LDA run on half-Heusler MnCoTe finished: density of states within about 0.2 eV of the Fermi energy = 0.422 states/eV per atom, avg. Fermi velocity v_F = 4.538 10⁵ m/s, spin polarization P close to the Fermi level = 99.98 %, maximum site-projected spin moment = 3.278 μ_B
r²SCAN run on Co2AlGe2 in P-3m1, ε_biax = -1% in the (0001) plane (remark: without LO-TO splitting) finished: ω_max(Γ) = 373 cm⁻¹